compound; symmetry; theory; E_form [eV per atom]
Cr3W2Si; Amm2, no. 38; GGA-PBEsol; -0.04